* ordered Ta0.5Nb0.5Co2 in F-43m, Ni_{Co} center, site fraction 1/16: DFT-PBEsol lattice constant a 6.639 Å, average distance from the impurity site to the 6 nearest atoms 2.354 Å, lattice volume change on a per-atom basis 0.081 %
* Zn4ScNaN4 in P2/m, (100) facet, film thickness 11.5 Å: r²SCAN+D3(BJ) IP 3.71 eV
* PbBrI in P3m1, sheet, 4 layers: SCAN (remark: doubtful) conduction band minimum below the vacuum level 4.86 eV
* wurtzite MgO, (10-10) facet, film thickness 11.5 Å: TPSS IP 5.37 eV; vs lab value: MgO (Fm-3m): ionisation energy = 6.7 eV (MIES)
* SnPbO2Cl2 in Pc, atomically thin sheet, 1L: rev-vdW-DF2 nearest-neighbor distance averaged over all atoms 2.219 Å, vertical height h between the lowest and highest atoms 5.956 Å, lattice constant a 5.705 Å, lattice constant b 5.762 Å
* TaTiSi4 in Amm2, (010) facet, film thickness 3.6 Å: DFT-PBE surface energy σ 1.97 J/m2
* Te2Se in C2, (100) surface, 14.4 Å film: HSE03 calculated E_gap 0.81 eV
* Zn2NCl in R3m: PBE+D3(BJ) lowest ω_opt(Γ) (< 0 if imaginary) 72.39 cm-1